First-principles data

harmonic transition-state theory on rev-vdW-DF2 gives SiHCH3* → CH3* + SiH* on Si-terminated tetragonal MoSi2(112) (remark: this method missed its lab check on barriers; the surface itself rearranges) a log10 of the backward rate constant in s⁻¹ (300 °C, per site at unit coverages) of 1.3.
harmonic transition-state theory on r2SCAN+rVV10//rev-vdW-DF2 gives the dissociation of adsorbed Al(C2H5)Br into adsorbed AlBr and C2H5 on the Al-terminated Al3Ta(110) surface (remark: the same calculation in rev-vdW-DF2 missed its lab check on barriers; the surface itself rearranges; the saddle has no imaginary mode on a rigid slab) a log10 of the backward rate constant in s⁻¹ (300 °C, per site at unit coverages) of 11.2.
harmonic transition-state theory on RPBE//rev-vdW-DF2 gives CoH(PF3)4(a) → CoH(PF3)3(a) + PF3(a), CoSi(100), Co/Si termination (remark: only an estimate, as no saddle converged) a log10 of the backward rate constant in s⁻¹ (300 °C, per site at unit coverages) of -14.9 and a log10 of the reaction probability per collision from the gas (300 °C) of -20.5.
harmonic transition-state theory on rev-vdW-DF2 gives the reaction SiCl3N(C(CH3)(NCH3))(CH3)* → Me-amd* + SiCl3* on Si-terminated IrSi(011) (axes b < a < c) (Me-amd: N,N'-dimethylacetamidinate) (remark: this method missed its lab check on barriers; only an estimate, as no saddle converged) a log10 of the backward rate constant in s⁻¹ (300 °C, per site at unit coverages) of -6.5 and a log10 of the reaction probability per collision from the gas (300 °C) of -0.5.
harmonic transition-state theory on r2SCAN+rVV10//rev-vdW-DF2 predicts that the reaction Al(hfac)(CH3)2* → Al(hfac)(CH3)* + CH3* on Rh(111) (hfac: hexafluoroacetylacetonate) (remark: the same calculation in rev-vdW-DF2 missed its lab check on barriers; the barrier may be far too high, as the path may not begin at the reactant's lowest pose; the path may not begin at the reactant's pose; the slab's lower magnetic state isn't used) has a log10 of the backward rate constant in s⁻¹ (300 °C, per site at unit coverages) of 4.8 and a log10 of the reaction probability per collision from the gas (300 °C) of 0.0.
harmonic transition-state theory on r2SCAN+rVV10//rev-vdW-DF2 predicts that the reaction MoF6* → MoF5* + F* on Mo(321) (remark: the same calculation in rev-vdW-DF2 missed its lab check on barriers; it probably has a faster way to split; no saddle, as the path falls straight to the products; a reactant or product has no intact minimum; further bonds break past the saddle) has a log10 of the backward rate constant in s⁻¹ (300 °C, per site at unit coverages) of -10.0.
harmonic transition-state theory on RPBE//rev-vdW-DF2 predicts that the Langmuir–Hinshelwood step Al(N(CH3)2)2* + RuCl2(CO)3* → Al(N(CH3)2)2Cl* + RuCl(CO)3* on the Al-terminated RuAl(100) slab (remark: close to its periodic image, so may depend on the cell's size; a lower path, on which other bonds change too, may exist) has a log10 of the backward rate constant in s⁻¹ (300 °C, per site at unit coverages) of 2.5.
harmonic transition-state theory on RPBE//rev-vdW-DF2 predicts that the dissociation of adsorbed SiF3CH3 into adsorbed SiF2CH3 and F on Ir(111) has a log10 of the backward rate constant in s⁻¹ (300 °C, per site at unit coverages) of 8.0 and a log10 of the reaction probability per collision from the gas (300 °C) of -18.4.
harmonic transition-state theory on RPBE//rev-vdW-DF2 predicts that the dissociation of adsorbed SiCl3N(CH3)2 to adsorbed N(CH3)2 and SiCl3 on Si-terminated TiSi(210) (lattice constants b < c < a) (remark: only an estimate, as no saddle converged) has a log10 of the backward rate constant in s⁻¹ (300 °C, per site at unit coverages) of -2.7 and a log10 of the reaction probability per collision from the gas (300 °C) of -19.1.
harmonic transition-state theory on rev-vdW-DF2 gives the elementary step SiI3N(C(CH3)(NCH3))(CH3)* → SiI2N(C(CH3)(NCH3))(CH3)* + I* on the nickel-terminated (100) surface of δ-Ni2Si (lattice parameters b < a < c) (remark: this method missed its lab check on barriers) a log10 of the backward rate constant in s⁻¹ (300 °C, per site at unit coverages) of -7.2 and a log10 of the reaction probability per collision from the gas (300 °C) of 0.0.
harmonic transition-state theory on optB88-vdW//rev-vdW-DF2 predicts that acac transfer from adsorbed Al(acac)(CH3) to the Al/Co-terminated CoAl(110) surface to leave adsorbed Al(CH3) (acac: acetylacetonate) (remark: the same calculation in rev-vdW-DF2 missed its lab check on barriers; the saddle has no imaginary mode on a rigid slab; DFT didn't follow the whole path) has a log10 of the backward rate constant in s⁻¹ (300 °C, per site at unit coverages) of 10.0.
harmonic transition-state theory on RPBE//rev-vdW-DF2 predicts that the reaction Si3H8* + Cl* → SiH3SiH2SiH2* + HCl* on Si-terminated C54-TiSi2(111) precovered with 10.3 Cl per nm² (1.36 nm² cell) (remark: the surface itself rearranges; the layer rearranges into a lower form than its reference; an adsorbed state may be short-lived; the layer has a lower arrangement that the search missed; the barrier may be too high, as the path starts above the reactants' lowest state; may include a further rebuilding of the surface) has a log10 of the backward rate constant in s⁻¹ (300 °C, per site at unit coverages) of -9.1.